Simulation summary

tetragonal indium scandium selenide InScSe2 (P4/mmm, tetragonal) / optPBE-vdW / lowest optical phonon at the zone centre (negative if imaginary) 51.46 cm⁻¹
monoclinic Co2Ag3Cu2 intermetallic (C2/m, monoclinic) / MACE-MPA-0 (machine-learned potential) / lowest optical phonon at the zone centre (negative if imaginary) 93.92 cm⁻¹